Computed values

Compound  Space group  Method  Orientationally averaged effective hole mass (harmonic average) [mₑ]
orthorhombic AsB4BiSb2  #38  DFT (PBEsol)  0.195